Computed values

Task: estimate the r²SCAN+rVV10//rev-vdW-DF2 result for an adlayer of OH on the Al termination of NiAl(100) (in-plane cell area 1.0 nm²) (remark: not checked against measurements).
Answer: mean formation energy per adsorbate (14.1 per nm², against H2O(g) and H2(g)) -1.76 eV

Q: What does r2SCAN meta-GGA give for I_i migration in rhodium silicide RhSi (space group Pnma) (at rest I takes a site of Si and pushes that atom out, at the highest saddle for diffusion within the (100) plane, I next to 4 Rh and 6 Si, host Si/Rh displaced off the lattice sites) (remark: rough, from a coarse k-mesh)?
A: The relaxation volume is 34.7 Å³.

Task: estimate the DD-r²SCAN + one-dimensional multiphonon theory with HSE06 coupling result for a nearest-neighbor In_Ga–N_i pair in wurtzite GaN (total spin moment of 2 μB in the +1 charge state and 1 μB in the 0 charge state, with a metastable structure in the 0 charge state) (remark: the pair isn't bound at some charges; such values missed their lab check badly, and real capture can be far faster).
Answer: direct multiphonon capture cross-section at 300 K (hole capture at charge 0) 3.7e-21 cm²

Q: What does DD-RSH-CAM give for Co on Si's site in Si2CN4 (space group Aea2) (remark: this charge state isn't settled)?
A: The distance from the Co atom to its nearest neighbour, N (charge -1) is 1.85 Å, the displacement of the Co atom from the lattice site (charge -1) is 0.13 Å, the distance from the Co atom to its nearest neighbour, N (charge -2) is 1.95 Å and the displacement of the Co atom from the lattice site (charge -2) is 0.20 Å.